DFT (r2SCAN) run on Na2Er2B2TeO10 (P2_1/c) finished: rms vibrational amplitude of sodium along a single axis at T = 298 K = 0.127 Å, rms vibrational amplitude of erbium along a single axis at T = 298 K = 0.064 Å, rms vibrational amplitude of boron along a single axis at T = 298 K = 0.075 Å, rms vibrational amplitude of tellurium along a single axis at T = 298 K = 0.060 Å, rms vibrational amplitude of oxygen along a single axis at T = 298 K = 0.086 Å
r2SCAN+rVV10 run on orthorhombic CuGeO3 finished: rms vibrational amplitude of copper along a single axis at T = 298 K = 0.094 Å, rms vibrational amplitude of germanium along a single axis at T = 298 K = 0.078 Å, rms vibrational amplitude of oxygen along a single axis at T = 298 K = 0.102 Å
DFT (r2SCAN) run on Ba4RhSbO8 (Cmmm) finished: rms vibrational amplitude of barium along a single axis at T = 298 K = 0.079 Å, rms vibrational amplitude of rhodium along a single axis at T = 298 K = 0.056 Å, rms vibrational amplitude of antimony along a single axis at T = 298 K = 0.056 Å, rms vibrational amplitude of oxygen along a single axis at T = 298 K = 0.094 Å
DFT (r2SCAN) run on ordered Mg0.25Hg0.25Zn0.5S (I-42m) finished: rms vibrational amplitude of magnesium along a single axis at T = 298 K = 0.109 Å, rms vibrational amplitude of mercury along a single axis at T = 298 K = 0.139 Å, rms vibrational amplitude of zinc along a single axis at T = 298 K = 0.112 Å, rms vibrational amplitude of sulfur along a single axis at T = 298 K = 0.101 Å